DFT results

We ran LAK on r2SCAN geometries on an O atom (bonded to 1 In and 2 Zn; 3.50 Å from the defect) at an O vacancy holding one H (charge -1; as H on metal; the missing O was bonded to 2 In and 1 Ga; nearest metals In at 1.4 Å, In at 2.1 Å, Ga at 2.7 Å, Ga at 3.2 Å and Zn at 3.2 Å) in low-density a-InGaZnO4 model with ρ = 5.53 g·cm⁻³ (remark: such values missed their lab check; a learned potential made the glass; it may ionize in a larger cell; metals trap two of the electrons, and in HSE06 such forms are almost never as stable as charge +1) and found that its quadrupole coupling C_Q of ¹⁷O is 4.25 MHz.